Simulation summary

We ran HSE06 on Pt on Si's site in 4H-SiC (P63mc) (4H polytype, charge -2, spin 1, on the hexagonal site of Si, about C3v symmetry, nucleus: Pt with 4 C at 2.09 to 2.13 Å, part of the defect and with the most spin) (remark: transition-metal guests' couplings missed their lab check; the ground state is unsure; the orbital term is left out, and may be large) and found that its axial component (A_∥ − A_iso)/2 of the ¹⁹⁵Pt hyperfine tensor is -160 MHz.